Computed values

otherwise H-passivated Si(001)-2×1 surface, reaction SiHCl* → Si* + HCl(g) (elimination from an adsorbed fragment; the group's Cl leaves with one of its own H atoms) bridging the two atoms of one dimer (Si and Si), 2.36 nm² cell / transition-state theory on r²SCAN+rVV10 (remark: not checked against measurements) / log10 of the rate constant of crossing the barrier in s⁻¹ (400 °C): -5.2 / log10 of the rate constant of crossing the barrier in s⁻¹ (600 °C): -0.8 / log10 of the rate constant of crossing the barrier in s⁻¹ (800 °C): 2.0 / log10 of the rate constant of crossing the barrier in s⁻¹ (1000 °C): 3.9
hydroxylated α-cristobalite SiO$_2$(101) with 4.9 single silanols per nm², reaction W(CO)6 → W(CO)5* + CO (neutral ligand's displacement), 1.63 nm² cell / transition-state theory on HSE06-D3(BJ)//r²SCAN+rVV10 (remark: not checked against measurements) / log10 of the rate constant of crossing the barrier in s⁻¹ (from the adsorbed state, 300 °C): -0.4 / log10 of the rate constant of crossing the barrier in s⁻¹ (from the adsorbed state, 400 °C): 1.6
hydroxylated rutile SnO2(110), with 4.7 terminal OH and 4.7 bridging OH per nm², reaction O-H* + GaEt3 → O-GaEt2* + C2H6 (first ligand exchange), 1.29 nm² cell / transition-state theory on r²SCAN+rVV10 (remark: this method missed its lab check on barriers; other bonds change too; sensitive to the slab's thickness) / log10 of the rate constant of crossing the barrier in s⁻¹ (from the adsorbed state, 100 °C): 8.3 / log10 of the rate constant of crossing the barrier in s⁻¹ (from the adsorbed state, 200 °C): 9.3 / log10 of the rate constant of crossing the barrier in s⁻¹ (from the adsorbed state, 300 °C): 9.9 / log10 of the rate constant of crossing the barrier in s⁻¹ (from the adsorbed state, 400 °C): 10.3
H-covered Ge(110) surface, apart from the reacting sites, reaction GeH3C4H9(g) → GeH2C4H9* + H* (dissociative adsorption) at two bonded surface atoms (bare Ge and bare Ge), 1.36 nm² cell / transition-state theory on HSE06-D3(BJ)//r²SCAN+rVV10 with a ωB97M-V cluster correction (remark: r2SCAN+rVV10 missed its lab check on barriers) / log10 of the rate constant of crossing the barrier in s⁻¹ (from the adsorbed state, 300 °C): 5.6 / log10 of the rate constant of crossing the barrier in s⁻¹ (from the adsorbed state, 400 °C): 6.6 / log10 of the rate constant of crossing the barrier in s⁻¹ (from the adsorbed state, 500 °C): 7.4
otherwise H-passivated Si(001)-2×1 surface, reaction Si2H6(g) → SiH3* + SiH3* (dissociative adsorption; SiH3 goes to the Si atom and SiH3 to the Ge atom) at the two atoms of one dimer (bare Si and bare Ge), 2.36 nm² cell / transition-state theory on rev-vdW-DF2//r²SCAN+rVV10 (remark: r2SCAN+rVV10 missed its lab check on barriers) / log10 of the rate constant of crossing the barrier in s⁻¹ (from the adsorbed state, 800 °C): 8.6 / log10 of the rate constant of crossing the barrier in s⁻¹ (from the adsorbed state, 1000 °C): 9.1
amorphous InGaZnO$_4$ with 6.9 OH/nm², reaction O-H* + AlMe3 → O-AlMe2* + CH4 (first ligand exchange), 1.16 nm² cell / transition-state theory on HSE06-D3(BJ)//r²SCAN+rVV10 (remark: r2SCAN+rVV10 missed its lab check on barriers; one patch of a glass that a learned potential made) / log10 of the rate constant of crossing the barrier in s⁻¹ (from the adsorbed state, 100 °C): 6.5 / log10 of the rate constant of crossing the barrier in s⁻¹ (from the adsorbed state, 200 °C): 7.8 / log10 of the rate constant of crossing the barrier in s⁻¹ (from the adsorbed state, 300 °C): 8.6 / log10 of the rate constant of crossing the barrier in s⁻¹ (from the adsorbed state, 400 °C): 9.2
hydroxylated (111) surface of bixbyite-type In$_2$O$_3$, bearing 3.4 bridging OH groups per square nanometre, reaction O-H* + ZnMe2 → O-ZnMe* + CH4 (first ligand exchange), 1.78 nm² cell / transition-state theory on ωB97M-V//r²SCAN+rVV10 (remark: r2SCAN+rVV10 missed its lab check on barriers) / log10 of the rate constant of crossing the barrier in s⁻¹ (from an intermediate, 400 °C): 6.2
O-covered Pt(111) (0.9 O atoms per nm² on the terrace), etch step *PtO + *O → PtO2(g) (the Pt is an adatom, and takes O from the terrace), 1.07 nm² cell / transition-state theory on r²SCAN+rVV10 (remark: not checked against measurements; its electronic state is in doubt; the products lie above the transition state) / log10 of the rate constant of crossing the barrier in s⁻¹ (25 °C): 1.0 / log10 of the rate constant of crossing the barrier in s⁻¹ (250 °C): 6.4 / log10 of the rate constant of crossing the barrier in s⁻¹ (600 °C): 9.2
β-Si$_3$N$_4$(0001) with 6.0 surface NH$_2$ and 6.0 surface NH species per square nanometre, reaction Hf-N-H* + Si2Cl6 → Hf-N-Si(SiCl3)Cl2* + HCl (next cycle's ligand exchange; following N-H* + HfCl4 → N-HfCl3* + HCl and then N-HfCl3* + NH3 → N-HfCl2(NH2)* + HCl and then N-HfCl2(NH2)* + NH3 → N-HfCl(NH2)2* + HCl and then N-HfCl(NH2)2* + NH3 → N-Hf(NH2)3* + HCl; the grafted Hf is bonded to one N and two NH2 of the surface; SiCl3 = trichlorosilyl), 1.50 nm² cell / transition-state theory on rev-vdW-DF2//r²SCAN+rVV10 (remark: r2SCAN+rVV10 missed its lab check on barriers; a higher saddle may lie on the way; a lower path may exist; the products lie above the transition state) / log10 of the rate constant of crossing the barrier in s⁻¹ (from the adsorbed state, 100 °C): 6.4 / log10 of the rate constant of crossing the barrier in s⁻¹ (from the adsorbed state, 200 °C): 7.7 / log10 of the rate constant of crossing the barrier in s⁻¹ (from the adsorbed state, 300 °C): 8.5 / log10 of the rate constant of crossing the barrier in s⁻¹ (from the adsorbed state, 400 °C): 9.1
Si$_{0.75}$Ge$_{0.25}$(001)-(2×1) at the Si in-plane lattice parameter (ε = −1.0%), otherwise clean, reaction H* + H* → H2(g) (recombinative desorption) at the two atoms of one dimer (Si-H and Si-H), 2.36 nm² cell / transition-state theory on RPBE//r²SCAN+rVV10 (remark: r2SCAN+rVV10 missed its lab check on barriers; one random arrangement of the alloy) / log10 of the rate constant of crossing the barrier in s⁻¹ (400 °C): -3.2 / log10 of the rate constant of crossing the barrier in s⁻¹ (600 °C): 0.7 / log10 of the rate constant of crossing the barrier in s⁻¹ (800 °C): 3.1 / log10 of the rate constant of crossing the barrier in s⁻¹ (1000 °C): 4.7
Ge$_{0.875}$Sn$_{0.125}$(001)-(2×1) at the Ge in-plane lattice parameter (ε = −1.9%), otherwise clean, reaction Cl* + H* → HCl(g) (recombinative desorption) at the two atoms of one dimer (Ge-Cl and Ge-H), 2.56 nm² cell / transition-state theory on r²SCAN+rVV10 (remark: this method missed its lab check on barriers; one random arrangement of the alloy; the products lie above the transition state) / log10 of the rate constant of crossing the barrier in s⁻¹ (300 °C): -0.7 / log10 of the rate constant of crossing the barrier in s⁻¹ (400 °C): 1.4 / log10 of the rate constant of crossing the barrier in s⁻¹ (500 °C): 2.9
otherwise bare Ge(001)-(2×1), reaction H* + Cl* → HCl(g) (recombinative desorption) at neighbouring atoms of two dimers in one row (Ge-H and Sn-Cl), 2.56 nm² cell / transition-state theory on HSE06-D3(BJ)//r²SCAN+rVV10 (remark: r2SCAN+rVV10 missed its lab check on barriers; the products lie above the transition state; the saddle may be that of another motion) / log10 of the rate constant of crossing the barrier in s⁻¹ (300 °C): 2.5 / log10 of the rate constant of crossing the barrier in s⁻¹ (400 °C): 4.2 / log10 of the rate constant of crossing the barrier in s⁻¹ (500 °C): 5.5
pristine monoclinic HfO$_2$(-111), ligand transfer O* + SOCl2 → O-SOCl* + Cl*, which hands Cl to a top Hf atom (originally bonded to 6 O), 1.31 nm² cell / transition-state theory on rev-vdW-DF2//r²SCAN+rVV10 (remark: not checked against measurements; a higher saddle may lie on the way; the ligand ends on another atom; the saddle covers only a later part of the step) / log10 of the rate constant of crossing the barrier in s⁻¹ (from the adsorbed state, 150 °C): 11.4 / log10 of the rate constant of crossing the barrier in s⁻¹ (from the adsorbed state, 250 °C): 11.6 / log10 of the rate constant of crossing the barrier in s⁻¹ (from the adsorbed state, 350 °C): 11.8
fluorinated β-Ga2O3(010), with 11.6 F per nm², ligand transfer F* + Hhfac → hfac* + HF, which hands hfac to a top Ga atom (originally bonded to 3 F and 2 O), 1.37 nm² cell / transition-state theory on HSE06-D3(BJ)//r²SCAN+rVV10 (remark: r2SCAN+rVV10 missed its lab check on barriers; a lower path may exist; the products lie above the transition state; the surface is metastable, as it has a lower form) / log10 of the rate constant of crossing the barrier in s⁻¹ (from the adsorbed state, 150 °C): 4.2 / log10 of the rate constant of crossing the barrier in s⁻¹ (from the adsorbed state, 250 °C): 5.8 / log10 of the rate constant of crossing the barrier in s⁻¹ (from the adsorbed state, 350 °C): 6.8